Relaxed structures from a DFT study of a Ge dangling bond (backed by three Si) near the interface of SiO2 on relaxed Si0.75Ge0.25(001)

They can include metastable forms and reference structures, such as a clean host or a free molecule. Learned potentials proposed many of the starting structures, and made any amorphous part.

A reaction's end (Ge24H5O73Si112, net moment 1 μB), relaxed in r2SCAN:
214
Lattice="10.9898 0 0 0 10.9898 0 0.0872 0.6446 30.3031" pbc="T T T"
O 10.632 5.249 0.13
H 2.719 8.355 0.058
O 10.913 0.35 0.315
O 5.255 9.067 0.437
O 3.477 10.89 0.414
Ge 6.584 1.122 0.523
Ge 1.723 7.324 0.565
Si 4.715 4.848 0.673
Si 6.63 6.321 0.725
Si 0.962 1.509 0.835
Si 9.858 10.177 0.802
Si 9.506 4.361 0.89
H 4.103 2.742 0.969
Si 2.724 0.365 1.831
Si 5.449 2.847 1.809
Si 5.772 8.236 1.76
Si 2.887 5.72 1.91
Si 0.097 8.483 1.944
Si 8.212 0.208 2.075
Si 10.828 2.955 2.178
Si 8.202 5.631 2.274
Si 4.157 1.536 3.307
Si 1.46 4.316 3.26
Si 4.213 7.111 3.265
Si 9.688 7.121 3.334
Si 6.947 9.67 3.298
Si 1.519 9.807 3.26
Si 6.871 4.139 3.447
Si 9.532 1.555 3.495
Ge 0.06 0.137 4.684
Si 2.811 2.943 4.659
Ge 5.495 5.64 4.694
Ge 0.064 5.674 4.676
Si 8.337 8.43 4.732
Si 2.853 8.455 4.664
Ge 5.521 11.081 4.658
Si 8.25 2.909 4.871
Ge 1.443 1.572 6.08
Si 4.127 4.28 6.106
Si 9.674 4.304 6.121
Ge 6.945 7.029 6.09
Ge 1.461 7.08 6.077
Si 4.157 9.768 6.107
Si 9.678 9.775 6.123
Ge 6.882 1.484 6.157
Si 2.811 0.164 7.467
Si 0.048 2.933 7.469
Si 5.499 2.914 7.48
Si 2.792 5.66 7.471
Si 8.311 5.655 7.488
Si 0.052 8.421 7.484
Si 5.537 8.418 7.458
Si 8.317 11.128 7.498
Si 4.142 1.555 8.838
Si 9.669 1.555 8.822
Si 1.428 4.282 8.819
Si 6.931 4.26 8.814
Si 4.16 7.05 8.807
Si 9.651 7.054 8.832
Si 1.446 9.777 8.829
Si 6.926 9.764 8.819
Si 2.803 2.942 10.188
Si 8.317 2.92 10.185
Ge 5.523 5.645 10.177
Ge 11.007 5.631 10.194
Si 2.82 8.415 10.194
Si 8.282 8.427 10.183
Ge 0.053 11.154 10.211
Ge 5.542 11.154 10.2
Ge 1.456 1.592 11.625
Ge 6.953 1.577 11.618
Si 4.147 4.281 11.583
Si 9.643 4.257 11.606
Ge 1.437 7.017 11.587
Ge 6.913 7.054 11.591
Si 4.172 9.771 11.586
Si 9.629 9.769 11.562
Si 8.281 5.642 12.942
Si 10.973 8.385 12.893
Si 0.045 2.958 13.013
Si 5.55 2.995 12.962
Si 2.785 5.598 12.987
Si 5.505 8.412 12.981
Si 8.332 11.144 12.974
Si 2.861 11.166 12.953
Si 1.377 9.773 14.141
Si 4.257 1.585 14.302
Si 9.659 1.584 14.335
Si 4.081 7.036 14.309
Si 9.656 6.971 14.285
Si 6.969 9.734 14.291
Si 1.441 4.261 14.435
Si 6.875 4.396 14.359
Si 8.286 3.011 15.63
Si 2.646 8.41 15.563
Si 8.341 8.367 15.645
Ge 0.078 11.131 15.637
Si 2.827 2.816 15.747
Ge 5.68 11.163 15.665
Ge 0.063 5.716 15.812
Ge 5.466 5.803 15.788
Ge 3.748 10.135 16.708
Si 2.012 0.81 16.846
Si 10.117 9.332 16.85
Si 7.11 1.576 17.008
Si 0.88 7.694 16.965
Si 4.198 4.231 17.076
Si 6.884 7.249 17.132
Ge 9.741 4.135 17.179
H 10.745 3.071 17.64
O 8.356 0.961 17.915
O 7.518 6.123 18.114
O 3.261 5.069 18.181
O 6.304 8.401 18.166
H 3.932 9.733 18.159
Si 5.465 2.625 18.272
O 9.723 9.756 18.402
O 1.843 0.665 18.512
O 1.114 7.593 18.616
O 4.34 1.497 18.685
Si 8.724 5.422 18.925
Si 8.832 10.93 19.072
O 0.851 5.106 19.308
Si 2.897 1.506 19.417
O 2.224 2.954 19.376
Si 2.345 4.53 19.408
O 9.747 6.591 19.427
Si 6.446 9.059 19.641
O 6.081 3.146 19.678
Si 0.358 6.609 19.657
O 7.468 10.304 19.68
O 9.711 0.704 20.214
O 4.995 9.583 20.171
O 8.067 4.746 20.251
Si 6.612 4.224 20.739
O 6.98 7.975 20.737
O 2.952 4.914 20.846
O 5.519 5.411 20.831
O 3.144 1.075 20.942
O 3.763 7.383 20.876
O 0.743 6.925 21.186
Si 4.091 5.891 21.401
Si 4.181 8.859 21.383
Si 10.265 11.307 21.692
O 2.874 9.668 21.854
O 9.969 9.731 21.862
O 0.86 0.502 21.951
O 6.772 3.471 22.147
Si 2.442 11.215 22.118
Si 6.736 8.016 22.344
O 5.261 8.662 22.599
Si 0.428 6.654 22.743
O 9.451 1.139 22.815
O 6.88 6.522 22.92
O 4.027 5.841 23.011
O 10.937 5.156 23.133
O 10.104 7.492 23.123
O 7.821 8.925 23.1
Si 9.429 8.934 23.148
O 2.981 0.627 23.585
O 1.744 7.018 23.619
O 5 2.25 23.725
Si 6.355 3.107 23.659
Si 9.065 1.842 24.219
Si 3.097 6.364 24.233
O 7.501 2.173 24.274
O 9.925 3.178 24.369
Si 10.052 4.767 24.44
Si 7.058 5.879 24.396
O 6.21 4.5 24.483
O 9.855 9.564 24.536
Si 3.93 1.437 24.618
O 8.612 5.494 24.559
O 3.909 7.467 25.09
O 2.774 5.111 25.183
O 3.023 2.519 25.395
O 9.361 0.921 25.502
O 6.505 6.974 25.466
O 4.639 11.493 25.745
O 10.859 5.166 25.778
Si 10.044 10.495 25.802
O 0.649 10.661 25.998
Si 5.139 7.575 26.143
Si 3.16 3.914 26.181
O 5.255 9.114 26.623
O 4.612 4.112 26.861
Si 4.482 10.487 27.019
O 9.397 9.813 27.121
O 2.9 10.23 27.246
O 2.172 3.892 27.434
Si 10.611 5.125 27.364
Si 1.431 10.85 27.397
O 4.847 6.672 27.451
O 9.124 5.677 27.705
O 1.388 1.421 27.756
O 10.728 3.604 27.966
Si 5.148 5.164 27.961
O 0.71 6.131 28.039
O 6.722 4.841 28.08
Si 1.196 2.93 28.257
O 0.623 10.021 28.528
O 5.014 11.059 28.452
Si 10.06 9.523 28.564
Si 7.976 5.511 28.82
O 10.121 7.97 28.954
O 7.445 2.099 29.255
H 8.107 2.795 29.345
O 4.455 5.051 29.422
Si 0.337 6.964 29.384
O 7.458 6.894 29.523
O 9.241 10.283 29.724
O 1.563 2.981 29.822
O 8.554 4.506 29.992
Si 5.025 11.163 30.086

A reaction's end (Ge24H5O73Si112, net moment 1 μB), relaxed in r2SCAN:
214
Lattice="10.9898 0 0 0 10.9898 0 0.0872 0.6446 30.3031" pbc="T T T"
H 2.71 8.328 0.018
O 10.587 5.236 0.127
O 10.933 0.374 0.293
O 5.327 9.145 0.404
O 3.513 10.953 0.385
Ge 1.706 7.308 0.543
Ge 6.587 1.268 0.572
Si 4.674 4.713 0.705
Si 6.564 6.256 0.717
Si 0.964 1.542 0.836
Si 9.868 10.209 0.771
Si 9.48 4.337 0.905
Si 5.781 8.244 1.704
Si 2.741 0.404 1.801
Si 2.865 5.706 1.892
Si 0.096 8.502 1.918
Si 8.2 0.237 2.026
Si 5.57 2.933 1.969
Si 10.826 2.966 2.199
Si 8.192 5.656 2.265
Si 4.212 7.116 3.224
Si 1.531 9.83 3.231
Si 4.138 1.611 3.277
Si 1.441 4.34 3.274
Si 9.676 7.149 3.317
Si 6.943 9.684 3.256
Si 9.524 1.551 3.485
Si 6.914 4.168 3.489
Ge 5.505 0.121 4.601
Si 2.856 8.463 4.635
Ge 0.062 0.14 4.669
Si 2.788 2.97 4.669
Ge 0.046 5.703 4.67
Ge 5.491 5.664 4.69
Si 8.329 8.46 4.716
Si 8.269 2.908 4.888
Ge 6.865 1.49 6.139
Ge 1.427 1.585 6.077
Si 4.12 4.302 6.102
Si 9.676 4.323 6.124
Ge 1.457 7.102 6.062
Ge 6.939 7.056 6.08
Si 4.157 9.793 6.072
Si 9.675 9.788 6.113
Si 2.808 0.176 7.449
Si 5.532 8.446 7.441
Si 0.043 2.95 7.471
Si 5.494 2.93 7.469
Si 2.786 5.682 7.463
Si 8.303 5.674 7.48
Si 0.049 8.437 7.475
Si 8.309 11.142 7.485
Si 4.137 1.567 8.826
Si 9.657 1.571 8.815
Si 1.428 4.298 8.816
Si 6.926 4.275 8.806
Si 4.157 7.074 8.795
Si 9.649 7.068 8.824
Si 1.444 9.793 8.819
Si 6.923 9.78 8.812
Si 8.31 2.936 10.181
Si 2.802 2.954 10.182
Ge 11.004 5.645 10.19
Ge 5.517 5.663 10.166
Si 2.816 8.432 10.188
Si 8.279 8.44 10.176
Ge 0.048 11.169 10.2
Ge 5.539 11.169 10.193
Ge 1.452 1.605 11.617
Ge 6.949 1.591 11.615
Si 4.146 4.296 11.576
Si 9.64 4.27 11.602
Ge 1.436 7.031 11.583
Ge 6.91 7.066 11.584
Si 4.17 9.784 11.581
Si 9.628 9.782 11.554
Si 8.278 5.654 12.937
Si 10.971 8.397 12.889
Si 2.858 11.179 12.947
Si 0.043 2.969 13.008
Si 5.548 3.01 12.958
Si 2.785 5.611 12.983
Si 5.503 8.422 12.977
Si 8.33 11.156 12.969
Si 1.377 9.783 14.138
Si 4.253 1.598 14.296
Si 9.658 1.594 14.331
Si 4.082 7.047 14.31
Si 9.654 6.983 14.282
Si 6.968 9.742 14.287
Si 1.441 4.272 14.43
Si 6.875 4.408 14.358
Si 8.286 3.021 15.628
Si 2.645 8.42 15.562
Si 8.337 8.375 15.646
Ge 0.077 11.14 15.634
Si 2.825 2.827 15.745
Ge 5.677 11.173 15.657
Ge 0.063 5.726 15.809
Ge 5.468 5.814 15.793
Ge 3.748 10.146 16.706
Si 2.01 0.821 16.843
Si 10.118 9.338 16.844
Si 7.109 1.582 17.001
Si 0.88 7.701 16.968
Si 4.2 4.236 17.078
Si 6.89 7.254 17.145
Ge 9.746 4.141 17.176
H 10.753 3.077 17.631
O 8.357 0.964 17.906
O 7.527 6.124 18.123
O 3.271 5.072 18.193
O 6.318 8.4 18.189
H 3.939 9.742 18.157
Si 5.466 2.625 18.269
O 9.723 9.759 18.398
O 1.839 0.677 18.509
O 1.111 7.598 18.62
O 4.341 1.499 18.69
Si 8.733 5.419 18.931
Si 8.836 10.937 19.063
O 0.863 5.111 19.319
Si 2.896 1.507 19.419
O 2.232 2.959 19.394
Si 2.357 4.535 19.421
O 9.753 6.586 19.445
O 6.085 3.143 19.677
Si 0.365 6.612 19.666
Si 6.46 9.069 19.66
O 7.476 10.319 19.686
O 9.724 0.711 20.2
O 5.008 9.593 20.185
O 8.077 4.734 20.255
Si 6.621 4.214 20.74
O 5.537 5.408 20.84
O 6.998 8 20.771
O 3.134 1.063 20.942
O 2.966 4.921 20.858
O 3.795 7.385 20.88
O 0.757 6.927 21.196
Si 4.112 5.893 21.41
Si 4.194 8.863 21.392
Si 10.263 11.293 21.675
O 2.869 9.652 21.847
O 9.947 9.718 21.83
O 0.854 0.478 21.962
O 6.77 3.453 22.148
Si 2.44 11.197 22.116
Si 6.742 8.036 22.377
O 5.267 8.687 22.62
O 9.438 1.121 22.799
Si 0.443 6.648 22.753
O 6.867 6.539 22.946
O 4.051 5.854 23.019
O 10.942 5.152 23.137
O 10.12 7.492 23.132
Si 9.448 8.934 23.142
O 7.839 8.925 23.15
O 2.99 0.598 23.581
O 1.759 7 23.637
O 4.992 2.241 23.74
Si 6.346 3.099 23.661
Si 9.059 1.836 24.192
Si 3.106 6.327 24.249
O 7.495 2.166 24.281
O 9.923 3.167 24.344
Si 10.048 4.758 24.435
Si 7.051 5.871 24.41
O 6.204 4.491 24.482
O 8.606 5.48 24.547
O 9.945 9.599 24.494
Si 3.939 1.393 24.625
O 2.769 5.029 25.134
O 3.905 7.394 25.164
O 3.018 2.441 25.431
O 9.343 0.915 25.49
O 6.508 6.942 25.507
O 4.675 11.43 25.721
O 10.832 5.144 25.786
Si 10.087 10.509 25.778
O 0.677 10.73 26.006
Si 3.152 3.864 26.17
Si 5.143 7.516 26.211
O 5.25 9.061 26.687
O 4.604 4.066 26.843
Si 4.508 10.467 27.031
O 9.429 9.813 27.087
H 8.098 1.547 27.174
O 2.921 10.228 27.25
O 2.167 3.888 27.424
Si 10.573 5.086 27.373
Si 1.462 10.859 27.414
O 4.882 6.596 27.516
O 9.076 5.593 27.729
O 1.428 1.411 27.834
O 10.731 3.567 27.958
Si 5.136 5.063 27.997
O 0.657 6.118 28.036
O 7.887 1.597 28.112
O 6.694 4.674 28.124
Si 1.206 2.936 28.277
O 5.04 11.097 28.437
H 8.313 0.822 28.495
Si 10.081 9.511 28.538
O 0.647 9.983 28.506
Si 7.943 5.367 28.856
O 10.082 7.971 28.961
O 4.421 4.908 29.444
Si 0.294 6.947 29.385
O 7.391 6.765 29.52
O 9.261 10.348 29.656
O 1.568 3.04 29.84
O 8.54 4.415 30.044
Si 5.077 11.248 30.071

A reaction's end (Ge24H5O73Si112, net moment 1 μB), relaxed in r2SCAN:
214
Lattice="10.9898 0 0 0 10.9898 0 0.0872 0.6446 30.3031" pbc="T T T"
H 2.727 8.342 0.038
O 10.646 5.229 0.131
O 10.92 0.365 0.305
O 5.229 9.091 0.437
O 3.455 10.933 0.378
Ge 6.591 1.157 0.522
Ge 1.727 7.317 0.553
Si 4.698 4.723 0.694
Si 6.581 6.276 0.724
Si 0.944 1.54 0.84
Si 9.868 10.187 0.783
Si 9.5 4.377 0.904
Si 5.759 8.223 1.734
Si 2.719 0.401 1.812
Si 5.614 2.925 1.906
Si 2.879 5.698 1.889
Si 0.115 8.5 1.93
Si 8.216 0.207 2.051
Si 10.814 2.972 2.196
Si 8.213 5.682 2.27
Si 4.168 1.611 3.243
Si 4.211 7.095 3.245
Si 1.537 9.825 3.248
Si 1.448 4.333 3.264
Si 9.695 7.159 3.331
Si 6.938 9.67 3.268
Si 9.529 1.551 3.492
Si 6.936 4.161 3.462
Ge 5.507 0.119 4.601
Si 2.814 2.966 4.647
Si 2.862 8.456 4.647
Ge 0.068 0.14 4.676
Ge 5.509 5.643 4.686
Ge 0.059 5.697 4.671
Si 8.337 8.459 4.725
Si 8.274 2.909 4.886
Ge 6.87 1.49 6.136
Ge 1.45 1.584 6.065
Si 4.132 4.294 6.099
Si 9.686 4.319 6.123
Ge 6.95 7.045 6.079
Ge 1.462 7.097 6.069
Si 4.165 9.789 6.077
Si 9.68 9.791 6.12
Si 5.543 8.439 7.44
Si 2.816 0.172 7.45
Si 0.06 2.946 7.463
Si 5.5 2.924 7.471
Si 2.796 5.676 7.461
Si 8.313 5.669 7.481
Si 0.053 8.434 7.479
Si 8.313 11.144 7.488
Si 4.144 1.562 8.828
Si 9.67 1.57 8.811
Si 1.437 4.294 8.814
Si 6.933 4.271 8.805
Si 4.165 7.069 8.793
Si 9.655 7.064 8.827
Si 1.45 9.79 8.82
Si 6.93 9.776 8.811
Si 2.808 2.95 10.183
Si 8.32 2.933 10.178
Ge 11.012 5.64 10.188
Ge 5.525 5.659 10.166
Si 2.823 8.428 10.186
Si 8.285 8.437 10.177
Ge 0.054 11.166 10.2
Ge 5.545 11.163 10.193
Ge 1.458 1.601 11.618
Ge 6.957 1.586 11.611
Si 4.152 4.292 11.576
Si 9.646 4.267 11.601
Ge 1.442 7.027 11.582
Ge 6.916 7.063 11.584
Si 4.176 9.779 11.581
Si 9.634 9.778 11.555
Si 8.285 5.651 12.936
Si 10.976 8.393 12.889
Si 2.863 11.173 12.947
Si 0.047 2.965 13.007
Si 5.554 3.005 12.955
Si 2.789 5.606 12.982
Si 5.508 8.418 12.977
Si 8.335 11.151 12.969
Si 1.382 9.778 14.139
Si 4.259 1.592 14.293
Si 9.663 1.589 14.331
Si 4.086 7.043 14.308
Si 9.658 6.979 14.284
Si 6.973 9.739 14.287
Si 1.443 4.268 14.429
Si 6.88 4.404 14.354
Si 8.289 3.016 15.625
Si 2.649 8.415 15.563
Si 8.341 8.371 15.648
Ge 0.082 11.135 15.635
Si 2.827 2.82 15.74
Ge 5.682 11.17 15.657
Ge 0.065 5.721 15.811
Ge 5.472 5.809 15.788
Ge 3.754 10.14 16.705
Si 2.015 0.815 16.844
Si 10.121 9.335 16.848
Si 7.114 1.579 17.002
Si 0.883 7.696 16.97
Si 4.203 4.23 17.067
Si 6.89 7.249 17.144
Ge 9.747 4.133 17.175
H 10.753 3.068 17.629
O 8.363 0.964 17.907
O 7.525 6.114 18.116
O 3.273 5.07 18.177
O 6.319 8.393 18.192
H 3.945 9.737 18.156
Si 5.466 2.623 18.264
O 9.727 9.758 18.4
O 1.847 0.669 18.51
O 1.113 7.591 18.622
O 4.349 1.492 18.689
Si 8.729 5.411 18.928
Si 8.838 10.935 19.067
O 0.862 5.1 19.297
Si 2.904 1.504 19.418
O 2.241 2.956 19.379
Si 2.359 4.532 19.404
O 9.752 6.579 19.434
O 6.072 3.161 19.668
Si 0.363 6.597 19.659
Si 6.46 9.067 19.661
O 7.475 10.317 19.681
O 9.72 0.708 20.206
O 5.007 9.593 20.183
O 8.07 4.736 20.256
Si 6.61 4.224 20.738
O 2.965 4.923 20.841
O 5.532 5.424 20.84
O 7 8.004 20.775
O 3.139 1.069 20.945
O 3.782 7.393 20.877
O 0.751 6.892 21.193
Si 4.1 5.9 21.403
Si 4.191 8.868 21.39
Si 10.259 11.309 21.688
O 2.869 9.661 21.848
O 9.946 9.735 21.861
O 0.854 0.491 21.955
O 6.746 3.458 22.142
Si 2.436 11.205 22.116
Si 6.741 8.041 22.381
O 5.262 8.687 22.618
Si 0.41 6.623 22.746
O 9.447 1.159 22.8
O 4.024 5.856 23.012
O 6.866 6.544 22.951
O 10.906 5.129 23.14
O 10.081 7.47 23.091
O 7.83 8.937 23.157
Si 9.441 8.927 23.155
O 2.976 0.604 23.587
O 1.72 6.983 23.637
O 4.981 2.24 23.743
Si 6.332 3.104 23.656
Si 9.045 1.83 24.214
Si 3.083 6.338 24.241
O 7.483 2.175 24.269
O 9.911 3.156 24.421
Si 7.035 5.873 24.415
O 6.181 4.496 24.475
Si 10.029 4.75 24.458
O 9.957 9.533 24.527
Si 3.92 1.407 24.628
O 8.586 5.473 24.571
O 3.878 7.431 25.129
O 2.778 5.054 25.156
O 3.005 2.465 25.427
O 9.296 0.858 25.469
O 6.476 6.947 25.504
O 4.641 11.449 25.743
O 10.836 5.178 25.784
Si 10.055 10.477 25.799
O 0.643 10.729 26.032
Si 3.157 3.878 26.181
Si 5.106 7.531 26.189
O 5.218 9.072 26.68
O 4.617 4.059 26.849
Si 4.472 10.468 27.036
O 9.404 9.764 27.102
O 2.893 10.24 27.29
O 2.184 3.903 27.444
Si 10.592 5.129 27.373
Si 1.426 10.874 27.436
O 4.813 6.612 27.487
O 9.102 5.649 27.736
O 1.43 1.434 27.827
O 10.742 3.612 27.964
Si 5.136 5.096 27.977
O 0.69 6.148 28.03
H 9.449 1.422 28.141
O 6.71 4.779 28.074
Si 1.206 2.954 28.282
O 5.05 11.092 28.445
O 0.61 10.016 28.538
H 7.017 1.706 28.553
Si 10.049 9.51 28.562
Si 7.951 5.44 28.847
O 10.099 7.966 28.984
O 7.463 2.2 29.25
O 4.446 4.925 29.433
Si 0.325 6.96 29.389
O 7.388 6.834 29.517
O 9.228 10.289 29.714
O 1.56 3.036 29.849
O 8.532 4.506 30.053
Si 5.012 11.188 30.093

A reaction's end (Ge24H5O73Si112, net moment 1 μB), relaxed in HSE06:
214
Lattice="10.9898 0 0 0 10.9898 0 0.0872 0.6446 30.3031" pbc="T T T"
H 2.7 8.316 0.033
O 10.558 5.262 0.158
O 10.913 0.346 0.319
O 5.319 9.13 0.417
O 3.53 10.949 0.397
Ge 6.61 1.251 0.565
Ge 1.693 7.3 0.562
Si 4.674 4.717 0.737
Si 0.952 1.512 0.834
Si 6.563 6.257 0.757
Si 9.861 10.175 0.808
Si 9.467 4.341 0.928
Si 5.773 8.242 1.725
Si 2.742 0.395 1.802
Si 2.86 5.703 1.915
Si 8.201 0.225 2.047
Si 5.575 2.916 1.968
Si 0.101 8.491 1.955
Si 10.829 2.957 2.194
Si 8.187 5.648 2.298
Si 4.205 7.117 3.237
Si 1.541 9.824 3.245
Si 4.133 1.609 3.279
Si 1.438 4.329 3.283
Si 9.675 7.142 3.341
Si 6.939 9.678 3.271
Si 9.524 1.55 3.491
Si 6.905 4.151 3.5
Ge 5.498 0.116 4.604
Ge 0.062 0.136 4.672
Si 2.786 2.963 4.675
Ge 0.043 5.689 4.682
Ge 5.485 5.656 4.694
Si 2.858 8.461 4.651
Si 8.324 8.453 4.729
Si 8.269 2.901 4.895
Ge 6.862 1.481 6.142
Ge 1.426 1.578 6.083
Si 4.116 4.295 6.107
Si 9.672 4.313 6.134
Ge 6.935 7.046 6.087
Ge 1.455 7.095 6.068
Si 4.158 9.789 6.084
Si 9.673 9.784 6.117
Si 5.531 8.439 7.446
Si 2.806 0.169 7.455
Si 0.041 2.942 7.476
Si 5.491 2.924 7.469
Si 2.784 5.675 7.467
Si 8.301 5.665 7.485
Si 0.045 8.431 7.478
Si 8.308 11.134 7.488
Si 4.135 1.563 8.826
Si 9.654 1.564 8.815
Si 1.427 4.29 8.816
Si 6.923 4.267 8.805
Si 4.153 7.069 8.795
Si 9.645 7.063 8.824
Si 1.443 9.785 8.819
Si 6.923 9.771 8.812
Si 2.8 2.948 10.18
Si 8.308 2.929 10.177
Ge 11.001 5.638 10.186
Ge 5.515 5.657 10.162
Si 2.814 8.426 10.185
Si 8.277 8.432 10.174
Ge 0.046 11.162 10.197
Ge 5.537 11.162 10.188
Si 9.626 9.774 11.549
Ge 1.451 1.597 11.615
Ge 6.947 1.583 11.61
Si 4.144 4.29 11.571
Si 9.636 4.263 11.596
Ge 1.434 7.024 11.579
Ge 6.907 7.059 11.583
Si 4.167 9.777 11.576
Si 5.545 3.003 12.949
Si 8.276 5.644 12.931
Si 10.967 8.391 12.882
Si 2.858 11.169 12.943
Si 0.038 2.965 12.999
Si 2.784 5.603 12.976
Si 5.497 8.417 12.972
Si 8.329 11.146 12.959
Si 1.376 9.773 14.129
Si 4.251 1.592 14.285
Si 9.653 1.587 14.315
Si 6.873 4.396 14.348
Si 4.075 7.042 14.302
Si 9.649 6.978 14.271
Si 6.968 9.736 14.274
Si 1.437 4.268 14.417
Si 8.284 3.007 15.616
Si 2.635 8.412 15.555
Si 8.334 8.369 15.631
Ge 0.077 11.135 15.613
Ge 5.678 11.17 15.641
Si 2.821 2.822 15.724
Ge 0.055 5.721 15.793
Ge 5.466 5.804 15.777
Ge 3.746 10.143 16.685
Si 2.011 0.82 16.82
Si 10.115 9.338 16.826
Si 7.106 1.577 16.996
Si 0.867 7.693 16.959
Si 4.193 4.226 17.058
Si 6.893 7.238 17.127
Ge 9.752 4.123 17.158
H 10.762 3.059 17.609
O 8.335 0.963 17.922
O 7.544 6.105 18.087
H 3.94 9.742 18.138
Si 5.453 2.618 18.248
O 3.272 5.055 18.177
O 6.318 8.371 18.179
O 9.721 9.767 18.374
O 1.836 0.682 18.483
O 1.083 7.58 18.61
O 4.331 1.487 18.651
Si 8.728 5.39 18.913
Si 8.829 10.924 19.061
O 0.867 5.095 19.303
Si 2.897 1.499 19.395
O 2.242 2.952 19.39
Si 2.362 4.526 19.408
O 9.745 6.546 19.447
Si 6.458 9.04 19.647
O 6.042 3.139 19.663
Si 0.354 6.585 19.658
O 7.48 10.281 19.676
O 9.711 0.686 20.207
O 8.053 4.7 20.222
O 5.006 9.568 20.164
Si 6.605 4.188 20.729
O 2.966 4.92 20.842
O 6.983 7.973 20.762
O 3.15 1.049 20.913
O 5.533 5.386 20.867
O 3.799 7.375 20.892
O 0.738 6.894 21.191
Si 4.106 5.881 21.416
Si 4.2 8.857 21.383
Si 10.279 11.298 21.678
O 2.883 9.655 21.84
O 0.873 0.487 21.928
O 9.975 9.73 21.873
O 6.772 3.416 22.127
Si 2.454 11.201 22.096
Si 6.736 8.028 22.366
O 5.27 8.692 22.608
O 9.486 1.143 22.806
Si 0.428 6.638 22.75
O 4.023 5.839 23.023
O 6.853 6.542 22.958
O 10.115 7.491 23.126
O 7.835 8.925 23.116
O 10.922 5.151 23.155
Si 9.44 8.929 23.154
O 2.99 0.611 23.564
Si 6.363 3.069 23.644
O 1.742 6.992 23.632
O 5.019 2.201 23.735
Si 9.08 1.832 24.202
Si 3.086 6.325 24.25
O 7.514 2.141 24.262
O 9.914 3.176 24.38
Si 7.034 5.859 24.411
O 6.215 4.462 24.459
Si 10.03 4.766 24.454
O 9.875 9.555 24.542
Si 3.943 1.387 24.616
O 8.592 5.489 24.558
O 2.753 5.039 25.149
O 3.884 7.394 25.159
O 3.045 2.46 25.41
O 9.371 0.909 25.493
O 6.472 6.913 25.513
O 4.642 11.42 25.731
O 10.806 5.157 25.808
Si 10.064 10.482 25.804
O 0.664 10.648 26.011
Si 3.142 3.868 26.173
Si 5.117 7.512 26.209
O 5.231 9.057 26.677
O 4.573 4.087 26.88
Si 4.491 10.457 27.041
O 9.395 9.835 27.124
H 8.188 1.476 27.343
O 2.91 10.22 27.287
O 2.126 3.857 27.401
Si 10.554 5.077 27.39
Si 1.437 10.823 27.419
O 4.848 6.615 27.526
O 1.38 1.389 27.784
O 9.06 5.574 27.755
O 10.696 3.536 27.949
Si 5.107 5.092 28.025
O 0.655 6.061 28.079
O 8.223 1.885 28.21
H 9.017 2.428 28.191
O 6.665 4.714 28.159
Si 1.181 2.9 28.257
O 5.054 11.086 28.438
O 0.62 9.986 28.53
Si 10.053 9.505 28.564
Si 7.924 5.387 28.887
O 10.093 7.944 28.903
Si 0.283 6.937 29.395
O 4.401 4.943 29.473
O 7.394 6.78 29.561
O 9.253 10.249 29.74
O 1.537 2.99 29.818
O 8.53 4.422 30.061
Si 5.087 11.231 30.079
